Calculated properties

r2SCAN run on Y4Ge3S12 in No. 161 finished: bandgap pressure coefficient αP = -8.7 meV/GPa, calculated ∂Eg/∂(ln V) = 0.49 eV, calculated slope of the minimum direct gap vs. ln(V/V0) = -0.37 eV, bulk modulus = 56.3 GPa
r2SCAN+rVV10 run on C16H38Br2N2O2 in No. 2 finished: bandgap pressure coefficient αP = 250 meV/GPa, calculated ∂Eg/∂(ln V) = -3.30 eV, calculated slope of the minimum direct gap vs. ln(V/V0) = -3.88 eV, bulk modulus = 13.2 GPa
r2SCAN run on Cs2Sb2OF10 in No. 13 finished: bandgap pressure coefficient αP = 36.8 meV/GPa, calculated ∂Eg/∂(ln V) = -0.58 eV, calculated slope of the minimum direct gap vs. ln(V/V0) = -0.70 eV, bulk modulus = 15.8 GPa
r2SCAN+U run on caesium hexafluorocobaltate(IV) (Cs2CoF6) in No. 225 finished: bandgap pressure coefficient αP = -61.9 meV/GPa, calculated ∂Eg/∂(ln V) = 1.20 eV, calculated slope of the minimum direct gap vs. ln(V/V0) = 1.01 eV, slope of ln(magnetic moment) vs. ln(volume) = 0.10, bulk modulus = 19.4 GPa
r2SCAN+U run on Fe2(OH)3Cl in C2/m finished: bandgap pressure coefficient αP = 33.6 meV/GPa, calculated ∂Eg/∂(ln V) = -1.72 eV, calculated slope of the minimum direct gap vs. ln(V/V0) = -1.62 eV, slope of ln(magnetic moment) vs. ln(volume) = 0.04, bulk modulus = 51.1 GPa
r2SCAN run on Rb2K2RuO4 in No. 12 finished: bandgap pressure coefficient αP = 9.6 meV/GPa, calculated ∂Eg/∂(ln V) = -0.30 eV, calculated slope of the minimum direct gap vs. ln(V/V0) = -0.54 eV, slope of ln(magnetic moment) vs. ln(volume) = 0.09, bulk modulus = 31.4 GPa
r2SCAN+rVV10 run on Al3AsTe3 in No. 8 finished: bandgap pressure coefficient αP = -2.5 meV/GPa, calculated ∂Eg/∂(ln V) = 0.11 eV, bulk modulus = 43.5 GPa
r2SCAN run on Ca2SeS in No. 166 finished: bandgap pressure coefficient αP = -42.5 meV/GPa, calculated ∂Eg/∂(ln V) = 2.40 eV, calculated slope of the minimum direct gap vs. ln(V/V0) = 1.41 eV, bulk modulus = 56.4 GPa